Simulation summary

La₃CuSnS₇ (space group P6₃), (112̄0)-oriented surface, terminated by La over La and 2 S, from the bulk band edges by DFT-r2SCAN -> conduction band minimum below the vacuum level 2.07 eV
La₆RhGe₂S₁₄ (space group P1), (010)-oriented surface, terminated by S over S and La by DFT-r2SCAN -> average surface energy 0.68 J/m^2, unoccupied surface-state position below the conduction band edge 0.13 eV, average of the principal surface stresses (mean of both faces, tension positive) 0.8 N/m
tetragonal strontium magnesium molybdenum oxide, antisite Mo on the Mg sublattice (Mo_Mg) by r²SCAN with HSE06 band edges (remark: further charges may be stable) -> (4+/3+) defect level above the top of the valence band 3.00 eV, (4+/3+) defect level below the bottom of the conduction band 0.55 eV, (3+/+) defect level above the top of the valence band 3.26 eV, (3+/+) defect level below the bottom of the conduction band 0.28 eV
InGeTe2 (space group R-3m), (10-11) surface, ending in half a plane of In over Te by r²SCAN+rVV10 -> workfunction 4.36 eV
2H-WS2 (space group P63/mmc), Nb on W's site next to a vacancy of W by DFT-r2SCAN -> binding energy ((Nb_W–Vac_W)⁻ from Nb_W⁻ + Vac_W⁰, isolated defects minus complex) 0.21 eV, binding energy ((Nb_W–Vac_W)²⁻ from Nb_W⁻ + Vac_W⁻, isolated defects minus complex) -0.21 eV
Bi₄In₂S₉ (space group P3̄c1), antisite S on the In sublattice (S_In) by DFT-HSE06 -> (+/-) defect level above the top of the valence band 0.58 eV, (+/-) defect level below the bottom of the conduction band 0.68 eV
LaInWO₆ (space group P3̄1c), (101̄0)-oriented surface, terminated by In (out of InW) over 2 O, 2 O, W (out of InW) and 2 O, from the bulk band edges by DFT-r2SCAN -> conduction band minimum below the vacuum level 2.90 eV
antiperovskite Ca₃BiN (space group Pm3̄m), (110)-oriented surface, terminated by a half layer of Ca over CaBiN, from the bulk band edges by DFT-HSE06 -> VBM depth below vacuum 1.97 eV
hexagonal GaTe (space group P63/mmc), Te vacancy by DFT-HSE06 -> (0/-) defect level above the top of the valence band 0.55 eV, (0/-) defect level below the bottom of the conduction band 0.34 eV, (-/2-) defect level above the top of the valence band 0.83 eV, (-/2-) defect level below the bottom of the conduction band 0.07 eV
Ag₂AlBO₄ (space group I4̄), (101)-oriented surface, terminated by BO over O, from the bulk band edges by DFT-r2SCAN -> VBM depth below vacuum 7.01 eV
polar orthorhombic hafnium(IV) oxide (space group Pca2₁), F–Ti complex (F_O–Ti_Hf) by DFT-r2SCAN -> E_rel (lowest found at r = 4.8 Å, q = +1, zero at the nearest pair) 0.18 eV, E_rel (lowest found at r = 4.94 Å, q = +1, zero at the nearest pair) 0.14 eV
silicon(IV) oxide (space group C2/m), (001)-oriented surface, terminated by a half layer of O over 2 Si by DFT-r2SCAN -> average surface energy 1.43 J/m^2, height of occupied surface states above the valence-band maximum (VBM) 1.48 eV, unoccupied surface-state position below the conduction band edge 0.14 eV, average of the principal surface stresses (mean of both faces, tension positive) -0.1 N/m; vs measured: SiO2 (amorphous): mean surface energy 0.27 J/m² (surface enthalpy)
AgZn2GaO4 (space group I-42m), (110) surface, ending in O over 2 Zn, from the bulk band edges by DFT-HSE06 -> VBM depth below vacuum 6.89 eV
Ca₄Bi₂Te (space group I4̄2d), neutral Bi vacancy defect (Vac_Bi), Bi-rich by r²SCAN+rVV10 -> E_f (unrelaxed) 4.13 eV, change in net magnetic moment 1 μ_B
barium zinc oxide (space group P3₁21), (101̄0)-oriented surface, terminated by ZnO over ZnO, from the bulk band edges by DFT-r2SCAN -> VBM depth below vacuum 5.38 eV
Sr₆SeS₅ (space group C2/m), interstitial Sr (Srᵢ), in the growth that favours it most by r²SCAN+rVV10 with HSE06 band edges (remark: further charges may be stable) -> formation energy for EF in the middle of the band gap 2.01 eV